tungsten sulfoselenide [#160]; PBE; magnetization M: 0.00 μB/atom